{"compound": "cubic HfNiPtIn", "space_group": "F-43m", "method": "r²SCAN", "theoretical band gap with spin-orbit coupling [eV]": 0.00}